Crystal	Symmetry	System	Functional	Remark	Workfunction [eV]
Mg2Pd2In3	C2/m	(100) surface, 13.7 Å film	vdW-DF-cx	-	4.16
ScPdSi(11-20) surface	P-6m2, No. 187	d_slab = 10.6 Å	DFT-HSE06	doubtful: the cells may differ in a second way, such as a distortion that only some of them made, so their differences needn't come from the stated change	4.18
Mn₂AlSi(110) surface	P4/mmm, No. 123	d_slab = 8.1 Å	DFT-HSE06	doubtful	4.55
CoAl₃(0001) surface	P6₃/mmc, No. 194	d_slab = 15.0 Å	DFT-r2SCAN	-	3.65
Cu₅Al(10-10) surface	P-62m, No. 189	d_slab = 11.5 Å	DFT-HSE06	doubtful	4.28
La₂Rh₂Zn	-	(001)-cut slab, thickness ≈ 12 Å, indices referred to the ordered cell, Pt substituted for the outermost Rh	DFT-PBEsol	-	3.74
TiSTe	P2/m, No. 10	2D sheet, 1 monolayer	rMS-RPBEl	-	4.93
TaVGe(010) surface	Pnma, No. 62	d_slab = 5.1 Å	DFT-PBEsol	-	4.15
Y₃Ag₈(001) surface	C2/m, No. 12	d_slab = 10.9 Å	DFT-PBEsol	-	4.07
IrNi₅(10-10) surface	P-62m, No. 189	d_slab = 3.8 Å	HSE03	doubtful	4.33
Mn₃Co₄Ga(100) surface	I4/mmm, No. 139	d_slab = 7.9 Å	HSEsol	-	4.44
MoVC₂(10-10) surface	P-3m1, No. 164	d_slab = 5.0 Å	DFT (LDA)	-	4.69
Fe5CoNi4	-	(110) film, about 8 Å thick ({310} on the underlying tetragonal axes)	DFT-r2SCAN	-	4.14
Ba₂Cu₃BiO₆(101) surface	P4/mmm, No. 123	d_slab = 11.0 Å	DFT-HSE06	-	3.76
Mg₃Si₂	-	(100)-cut slab, ≈8-Å-thick layer	DFT-r2SCAN	-	3.81
AuAl(001) surface	P4/nmm, No. 129	d_slab = 10.5 Å	r2SCAN+SOC	doubtful	4.30